First-principles data

r²SCAN+rVV10 predicts that VGe2 in P6_222 has a formation energy from the elements of -0.17 eV atom⁻¹.
PBEsol predicts that ScAl in Pm-3m has a max. atomic moment of 0.43 μB, a saturation magnetic polarisation Js of 0.02 T and a magnitude of the spin polarisation P at the Fermi energy of 4 %.
r2SCAN predicts that a SmPd2Pb(10-11) slab in P6_3/mmc has an E_surf of 1.13 J m⁻².
HSEsol predicts that Ba12Zn12ZrSnS28 in I4/m has a magnetic moment of 0.00 μB/atom.
r²SCAN+rVV10 predicts that SrCdSiS4 in I-4 has a magnetic moment of 0.00 μB/atom.
r2SCAN predicts that Sc5Hg2B8 in R-3m has a formation energy from the elements of -0.76 eV atom⁻¹.
HSE06 predicts that TiSi2O6 in Ibam has a calculated Eg of 5.98 eV.
r2SCAN gives La2AlP3 in Pnma a calculated Eg of 0.00 eV.